When an indium dopant on a hafnium site (In<sub>Hf</sub>) in amorphous Hf<sub>0.3333</sub>O<sub>0.6667</sub> (mean of the individual site values) is calculated with HSE06 (remark: this method missed its lab check; a learned potential made the glass; only 1 of 6 sites gave a value), the ε<sub>vert</sub>(-1→0) − E<sub>VBM</sub> is -0.03 eV and the vertical (Franck–Condon) -1 → 0 transition level below the CBM is 5.78 eV. When an aluminum dopant on a silicon site (Al<sub>Si</sub>) in amorphous Hf<sub>0.1667</sub>Si<sub>0.1667</sub>O<sub>0.6667</sub> (mean of the individual site values) is calculated with HSE06 (remark: this method missed its lab check; a learned potential made the glass), the ε<sub>vert</sub>(0→-1) − E<sub>VBM</sub> is 3.15 eV and the vertical (Franck–Condon) 0 → -1 transition level below the CBM is 2.79 eV. When a lead dopant on an indium site (Pb<sub>In</sub>) in amorphous In<sub>0.1429</sub>Ga<sub>0.1429</sub>Zn<sub>0.1429</sub>O<sub>0.5714</sub> (mean of the individual site values) is calculated with HSE06 (remark: this method missed its lab check; a learned potential made the glass; often inside a band), the ε<sub>vert</sub>(0→-1) − E<sub>VBM</sub> is 2.79 eV and the vertical (Franck–Condon) 0 → -1 transition level below the CBM is -0.10 eV. We ran HSE06 on a hydrogen dopant on an oxygen site (H<sub>O</sub>) in amorphous Al<sub>0.25</sub>Si<sub>0.125</sub>O<sub>0.625</sub> (mean of the individual site values) (remark: this method missed its lab check; a learned potential made the glass; HSE06 spreads holes too much in silica) and found that its ε<sub>vert</sub>(0→+1) − E<sub>VBM</sub> is 2.23 eV and its vertical (Franck–Condon) 0 → +1 transition level below the CBM is 3.50 eV. We ran HSE06 on a cerium dopant on a lanthanum site (Ce<sub>La</sub>) in amorphous La<sub>0.1818</sub>Si<sub>0.1818</sub>O<sub>0.6364</sub> (mean of the individual site values) (remark: this method missed its lab check; a learned potential made the glass; only 1 of 6 sites gave a value) and found that its ε<sub>vert</sub>(-1→0) − E<sub>VBM</sub> is 4.61 eV and its vertical (Franck–Condon) -1 → 0 transition level below the CBM is 1.56 eV. We ran HSE06 on a phosphorus dopant on a nitrogen site (P<sub>N</sub>) in amorphous Si–N (42.9 at.% Si and 57.1 at.% N) (mean of the individual site values) (remark: this method missed its lab check in oxides; a learned potential made the glass; only 3 of 6 sites gave a value) and found that its ε<sub>vert</sub>(0→+1) − E<sub>VBM</sub> is 0.35 eV, its vertical (Franck–Condon) 0 → +1 transition level below the CBM is 3.80 eV, its ε<sub>vert</sub>(-1→0) − E<sub>VBM</sub> is 1.37 eV and its vertical (Franck–Condon) -1 → 0 transition level below the CBM is 2.99 eV. We ran HSE06 on interstitial Br in amorphous Zr2Al2O7 (mean over sites) (remark: this method missed its lab check; a learned potential made the glass) and found that its ε<sub>vert</sub>(+1→0) − E<sub>VBM</sub> is 4.70 eV, its vertical (Franck–Condon) +1 → 0 transition level below the CBM is 0.65 eV, its ε<sub>vert</sub>(0→-1) − E<sub>VBM</sub> is 3.37 eV and its vertical (Franck–Condon) 0 → -1 transition level below the CBM is 1.91 eV. We ran HSE06 on interstitial gold (Au<sub>i</sub>) in amorphous Si<sub>0.4</sub>N<sub>0.4</sub>O<sub>0.2</sub> (mean of the individual site values) (remark: this method missed its lab check in oxides; a learned potential made the glass; only 2 of 6 sites gave a value) and found that its ε<sub>vert</sub>(+2→+1) − E<sub>VBM</sub> is 0.56 eV and its vertical (Franck–Condon) +2 → +1 transition level below the CBM is 3.95 eV.